compound, system, theory, remark, separation between the Sn under attack and the departing O [Å], distance from the molecule-derived Br to the attacked Sn site [Å], distance between the Br of the molecule and the transferred H [Å], O(leaving)–H(transferred) distance [Å]
amorphous SnO2, "reaction Sn-O + HBr → Sn-Br + H-O of one molecule with one Sn-O bond, at one 2.05 Å bond picked as typical, with the attacked Sn bonded to 6 O, and the leaving O to 3 Sn at angles of 102° and 130° to the bond, with the molecule beside it, before it reacts", r2SCAN+rVV10, a learned potential made the glass; other bonds change too, 2.57, 2.73, 1.44, 2.35